First-principles data

We ran r2SCAN on the (110) surface of Sr32PbGe7N32 in C2 (remark: may be polar) and found that its surface energy is 0.86 J/m^2.